First-principles data

Formula  Case  Theory  Remark  log₁₀(k_TST/s⁻¹) per bond (80 °C, [etchant] = 1 M)
the aqueous oxidation of the Si-H bond of SiH2(OH)-H by peracetic acid  3 further explicit waters, etchant at 1 mol/L, multistep oxidation  PBE0-D3(BJ)/SMD//B3LYP-D4  this method missed its lab check; the change with temperature is unreliable  -0.3